{"compound": "GeS4Se6Sn4", "space_group": "Cm, No. 8", "method": "r2SCAN+D3(BJ)-ATM", "reciprocal of the direction-averaged inverse hole effective mass [m0]": 0.520}